{"compound": "HfO2", "space_group": "Pca21", "system": "Sr on Hf's site next to interstitial H", "method": "HSE06", "remark": "the host may rearrange around Sr_Hf–H_i(+1)", "net magnetic moment of the defect with charge +1 [Bohr magnetons]": 0}